Calculated properties

F⁻ attack on a Si(OH)3-OSiH3 cluster representing SiO2 with Si–O bond rupture in aqueous medium, associative pathway, 3 additional explicit waters, etchant concentration 1 mol/L by ωB97M-V/SMD//B3LYP-D4 (remark: this method missed its lab check) => effective activation Gibbs energy at 25 °C (maximum rise above the lowest preceding minimum, reactants included) 57.1 kJ mol⁻¹, base-10 logarithm of the per-bond Eyring rate in s⁻¹ at 25 °C and an etchant concentration of 1 mol L⁻¹ 2.8, log_10 of the per-bond second-order Eyring rate constant (M⁻¹ s⁻¹) at 25 °C in the dilute limit 2.8